Calculated properties

1. BaLaAl$_{2}$O$_{6}$ (Fm$\bar{3}$m): GGA-PBEsol (remark: without LO-TO splitting) highest zone-center phonon frequency 707 cm⁻¹
2. Li$_{2}$AlF$_{6}$ (P$\bar{3}$m1): HSE density of states within about 0.2 eV of the Fermi level 0.534 states/eV per atom, elastic constant C11 54.79 GPa, elastic constant C12 36.08 GPa, elastic constant C13 -0.38 GPa, elastic constant C33 0.21 GPa, elastic constant C44 -0.43 GPa
3. Rb$_{2}$PdF$_{2}$Cl$_{2}$ (Pmm2): optB88-vdW volume 25 Å³ per atom
4. Sr2Zn2Al (Immm): r²SCAN density of states within about 0.2 eV of the Fermi level 0.550 states/eV per atom, Drude plasma energy (mean over directions) 4.313 eV, resistivity times mean free path, ρλ (mean over directions) 16.66 10⁻¹⁶ Ω m²
5. TiTa$_{5}$Pt$_{2}$ (P$\bar{4}$m2): LAK volume 18 Å³ per atom
6. NiAl4Sn (P4/mmm): r²SCAN volume 18 Å³ per atom
7. In$_{4}$GaAs$_{3}$Sb$_{2}$ (R3m), P = 1.5 GPa: GGA-PBEsol lowest optical phonon at the zone centre (negative if imaginary) 24.61 cm⁻¹
8. AlSeAt (C2/m): HSE06+D3(BJ) calculated band gap 1.9 eV
9. Ba$_{2}$SrAs$_{2}$ (P$\bar{3}$m1): MGGAC calculated smallest direct gap 1.285 eV
10. LiNbF$_{6}$ (C2/m): PET-MAD-S 1.6 (machine-learned potential) volume 14 Å³ per atom
11. SrZrTeO$_{6}$ (P312): GGA-PBEsol elastic constant C13 50.69 GPa, elastic constant C33 91.69 GPa, elastic constant C44 37.13 GPa, Poisson's ratio (Hill average) 0.302, longitudinal speed of sound in a polycrystal 5.412 km/s, transverse speed of sound in a polycrystal 2.881 km/s
12. SrCu$_{2}$SiSSe$_{3}$ (P1): r2SCAN+D4 mean electronic relative permittivity 6.514, long-wavelength refractive index (mean over directions) 2.552